First-principles data

Within DFT (r2SCAN), Mg₂Ni₃Si Laves phase is found to have a net magnetization of 0.00 μB per atom.
GaCrSbO₆ (P4₂nm, tetragonal) was studied in r²SCAN+U, where its density equals 6.07 g/cm³ and its formation energy ΔEcp relative to the most competing phases equals 27 meV atom⁻¹.
Fe₃B₂ (P4/mbm, tetragonal) was studied in DFT (r2SCAN), where its shear modulus μ equals 159 GPa and its Young's modulus (Y) equals 389 GPa.
A (011̄2) slab of CaSc₃Ni₈ (R3m, rhombohedral) (without spin polarization) was studied in DFT (r2SCAN), where its surface energy equals 1.89 J/m^2.
cubic double perovskite Ba₂MgWO₆ was studied in DFT (r2SCAN), where its density equals 7.21 g/cm³, its formation energy ΔEcp relative to the most competing phases equals -54 meV atom⁻¹ and its E_coh equals 6.08 eV per atom.
A (1 1 4) slab of MgCdZn₂O₄ (I4̄2m, tetragonal) was studied in DFT (r2SCAN), where its surface energy equals 1.40 J/m^2.
Within derived from AMSET without the carriers' screening of phonons (r²SCAN's bands fitted to HSE06's, with spin-orbit coupling), and from the phonons' Boltzmann equation (r²SCAN), Cu₂GaAlSe₄ (I4̄, tetragonal) is found to have a peak p-type ZT at 900 K with the lattice thermal conductivity scaled from 300 K of 0.779.
Within linear response in r²SCAN, Li₂BaMg₁₀ (Fmmm, orthorhombic) is found to have an electron-phonon interaction constant λ of 0.39.
Within hybrid DFT (HSE06), Sr₂YAg₅S₆ (C2/m, monoclinic) is found to have a computed smallest direct gap of 2.30 eV.
Within AMSET without the carriers' screening of phonons (r²SCAN's bands fitted to HSE06's, with spin-orbit coupling), ordered Mg₀.₇₅Cd₀.₂₅S (P4̄3m, cubic) is found to have a μh (AMSET, 900 K) of 2 cm² V⁻¹ s⁻¹, a maximum p-type power factor at 900 K from AMSET of 9.4 μW/(cm K²), a S (AMSET, p = 10¹⁹ cm⁻³, T = 900 K) of 611 μV/K, a peak p-type ZT at 900 K with an assumed lattice thermal conductivity of 0.66, a second-best-axis μp at 900 K computed with AMSET of 2 cm² V⁻¹ s⁻¹ and an intrinsic hole–polar-phonon scattering rate at 900 K of 596.5 per ps.
Within r²SCAN+DMFT at 600 K with no U on the anions, Ti₃CN₂ (Immm, orthorhombic) is found to have a DMFT optical spectral weight below 0.5 eV relative to band theory of 94 %, a visible light transmittance of a 10 nm film (DMFT) of 59.9 %, a solar absorptance αs of the smooth metallic surface (DMFT) of 42 %, an optical absorption coefficient α at λ = 633 nm (DMFT) of 29.9 per μm, a reflectivity at 633 nm (DMFT) of 30 % and an energy gap of the paramagnetic phase in the DMFT optical-response calculation of 0.0 eV.
Within r²SCAN+rVV10, CdAlSbSe (I2₁2₁2₁, orthorhombic) is found to have a computed band-gap energy of 1.02 eV.
Within Meep, on r²SCAN, CaHf₃N₄ (C2/m, monoclinic) is found to have a wire grid polarizer contrast ratio at 248 nm of 20.4 dB and a wire-grid polarizer transmittance at 248 nm of 53 %.
Within hybrid DFT (HSE06), SrGaSbO5 (P-1) is found to have a computed smallest direct gap of 4.17 eV and a computed band gap including spin-orbit coupling of 4.15 eV.
Within anisotropic Eliashberg theory in r²SCAN, Sc₃AsSe₂ (P3̄m1, trigonal) is found to have a Tc within anisotropic Migdal-Eliashberg theory at the r2SCAN level of 1.4 K.
Within G0W0@PBEsol, MnFeGa (Pnma, orthorhombic) is found to have a G0W0/PBEsol hot-electron lifetime at 2 eV of 3.1 fs, an electron IMFP at 2 eV from PBEsol-based G0W0 of 0.7 nm, an electron IMFP at 5 eV from PBEsol-based G0W0 of 0.7 nm, a hole lifetime at 2 eV (G0W0 on PBEsol) of 3.0 fs, an inelastic mean free path λh for holes at 2 eV from one-shot GW with a PBEsol starting point of 0.4 nm and a majority/minority spin ratio of the hot-electron mean free path at 2 eV from one-shot GW on top of PBEsol of 16.6.
Within G0W0@r²SCAN, Ba₂Nb₅O₉ (P4/mmm, tetragonal) is found to have a G0W0 band narrowing at the Fermi level (r2SCAN starting point) of -2 %, a r2SCAN+G0W0 occupied QP bandwidth of 9.07 eV and a G_0W_0(r²SCAN) QP spectral weight Z at the Fermi energy of 0.653.
Within DFT (r2SCAN), a (2 1 1) slab of Nb₈Ru (I4/mmm, tetragonal) is found to have a surface energy of 2.62 J/m^2.
Within r²SCAN+rVV10, the (110) surface of Cd4TeS3 (I-42m) is found to have a surface energy of 0.50 J/m^2.
Rh2MnPb (Fm-3m) was studied in r²SCAN, for the best-conducting or the mean polarisation (remark: above a zero of ε1 at 1.16 eV that is too damped to count), where its energy of the lowest-lying plasmon mode for the most conducting or the mean polarization equals 13.54 eV.
A (0001) slab of Hf₂Te₃ (R3̄, rhombohedral) was studied in r²SCAN+rVV10, where its vacuum work function equals 3.51 eV.
Ag₂CuSbSe₄ (I4̄, tetragonal) (temperature: 300) was studied in Boltzmann equation in r²SCAN, where its r2SCAN average phonon linewidth-to-frequency ratio at room temperature equals 9.5 %.
MnH₆C₂P₂O₆ (P1̄, triclinic) was studied in DFT (r2SCAN), where its B0 equals 54 GPa.
Within r²SCAN+rVV10, MgHgSe2 (I-42d) (temperature: 300) is found to have a lattice thermal conductivity along [001] at room temperature obtained by solving the BTE with r2SCAN force constants of 0.68 W/(m K).